When the (1 1 0) tetragonal BaAu2O4 surface (I41/a, #88) (terminated by half a layer of Au over O) is calculated with r2SCAN, the calculated energy gap at the surface is 0.57 eV.